The (0001) surface of GdZnGe (space group P63/mmc) was studied in DFT-r2SCAN, where its surface formation energy equals 1.5 J/m².
Within DD-r2SCANH with spin-orbit coupling, Cs2HfO3 (space group Cmcm) is found to have a DD-r²SCANH Eg(min. direct) − Eg(fundamental) of 0.01 eV.
Within r2SCAN+U, rhombohedral CaScTi(PO4)3 (space group R3c) is found to have a rigidity modulus of 56 GPa and a Young's modulus E of 147 GPa.
Within r2SCAN+rVV10, orthorhombic Y4Mo4O11 (space group Pbam) is found to have a compression modulus of 188 GPa.
Sr2MgN2 (space group I4/mmm) was studied in DFT-r2SCAN, where its rigidity modulus equals 33 GPa and its Young's modulus E equals 84 GPa.
hexagonal ScGa2 (space group P6/mmm) was studied in DFT-r2SCAN, where its magnetization M equals 0.0 μ_B/atom.
tetragonal ordered Sr0.2Ca0.8O (space group I4/m) was studied in DFT-HSE06, where its magnetization M equals 0.0 μ_B/atom.
Within r2SCAN+rVV10, against HSE06's band edges, an interstitial H atom (H_i) in orthorhombic LiCaAs (space group Pnma) is found to have a deepest defect energy level (above the VBM or below the CBM, whichever is closer) of 0.46 eV, a donor level below the CBM of 1.34 eV, an acceptor charge transition level referenced to the VBM of 0.46 eV and a H⁺ interstitial formation energy at the valence band edge of 1.08 eV.
Nb4CrSi3 (space group I4/mcm) was studied in DFT-r2SCAN, where its compression modulus equals 188 GPa.
Within DFT-r2SCAN, TiCoRuGa (space group F-43m) is found to have an average volume per atom of 13 Å³ per atom.
hexagonal Er4P3Te (space group P6_3/mmc) was studied in DFT-r2SCAN, where its average volume per atom equals 23 Å³ per atom.
The (31-1) surface of Sc3Se2S2 (space group C2/m) was studied in r2SCAN+rVV10, where its work function φ equals 3.8 eV.
PrAsTe (space group Pnma) was studied in the study of doping limits (r2SCAN, against HSE06's band edges), where its n-type Fermi-level limit below EC equals -0.689 eV and its EF − EV at the p-type doping limit equals -0.43 eV.
Within DFT-r2SCAN, the (111) surface of CrB-type NbB (space group Cmcm) (slab: large) is found to have a r²SCAN adsorption energy of H of -0.70 eV.
Within HSE06+MBD-FI (on r2SCAN+rVV10's structures, with its gain from restacking), trigonal AgNb2S4 (space group P3m1) (scheme: MBD-FI, parts: layers) is found to have a HSE06+MBD-FI exfoliation energy of 26.3 meV/Å².
Within r2SCAN+rVV10, the (10-13) face of hexagonal YIr2Si (space group P6_3/mmc) is found to have a surface formation energy of 2.2 J/m².
monoclinic Sc8Se3S4 (space group C2/m) was studied in DFT-r2SCAN, where its calculated density equals 4.07 g/cm3, its energy relative to competing phases equals 71 meV/atom, its crystal binding energy relative to isolated atoms equals 5.27 eV/atom and its density of states at the Fermi level equals 0.45 per eV per atom.
BeCdGe2P4 (space group I-4) was studied in r2SCANh, where its magnetization M equals 0.0 μ_B/atom.
Within DFT-r2SCAN, cubic Sc6Ga2O (space group Fm-3m) is found to have an average volume per atom of 19 Å³ per atom.
Within DFT-r2SCAN, the (001) surface of Na2Pd3O4 (space group Immm) is found to have an ionization potential of 1.8 eV.
Within r2SCAN+rVV10, the (001) face of monoclinic CuAlP2S6 (space group C2) is found to have a surface formation energy of 0.1 J/m².
Within DFT-r2SCAN, the (115) face of orthorhombic TcFe4 (space group Fmmm) is found to have a work function φ of 4.8 eV.
wurtzite-derived Zn2PN3 was studied in DFT-r2SCAN, where its rigidity modulus equals 105 GPa and its Young's modulus E equals 266 GPa.
orthorhombic Y2HfS5 (space group Pnma) was studied in DFT-HSE06, where its calculated band gap equals 2.0 eV.
Within DFT-r2SCAN, tetragonal ScGeO (space group P4/nmm) is found to have a calculated density of 4.73 g/cm3, an energy relative to competing phases of 88 meV/atom, a crystal binding energy relative to isolated atoms of 5.84 eV/atom and a density of states at the Fermi level of 0.18 per eV per atom.
Within r2SCAN+U+rVV10, cubic Ni7O8 (space group Fm-3m) is found to have a magnetization M of 0.0 μ_B/atom.
The (021) face of orthorhombic TaV2C (space group Cmcm) was studied in DFT-r2SCAN, where its surface formation energy equals 2.9 J/m².
Within DFT-r2SCAN, Ti10Ga3Sb3 (space group Fmm2) is found to have a magnetization M of 0.0 μ_B/atom.
Zn3Al2SeS5 (space group R3) was studied in DFT-r2SCAN, where its calculated density equals 3.48 g/cm3, its energy relative to competing phases equals 28 meV/atom and its crystal binding energy relative to isolated atoms equals 3.69 eV/atom.
The (110) face of orthorhombic ZnGeAsP (space group I2_12_12_1) was studied in band alignment (HSE06, as a correction to r2SCAN+rVV10) (remark: about 0.4 eV less on a face of like energy), where its lower of the HSE06 electron and hole injection barriers from CdTe equals -0.30 eV and its HSE06 valence band offset (hole barrier) from CdTe at the most stable surface equals -0.30 eV.
The (110) face of cubic W3Re (space group Pm-3n) was studied in DFT-r2SCAN, where its surface formation energy equals 3.7 J/m².
Within the study of adsorption in HSE06 (starting from r2SCAN's structures), the (101) surface of AgPtO2 (space group P2/m) is found to have an Ead of H using HSE06 of -2.02 eV.